DFT results

## CH3NH(a) → CH3(a) + NH(a) on the iridium (111) surface
harmonic transition-state theory on optB88-vdW//rev-vdW-DF2 results
remark: the same calculation in rev-vdW-DF2 missed its lab check on barriers
log10 of the forward rate constant in s⁻¹ (200 °C): -4.3
log10 of the forward rate constant in s⁻¹ (300 °C): -1.2
log10 of the forward rate constant in s⁻¹ (400 °C): 1.0
log10 of the backward rate constant in s⁻¹ (300 °C, per site at unit coverages): -5.3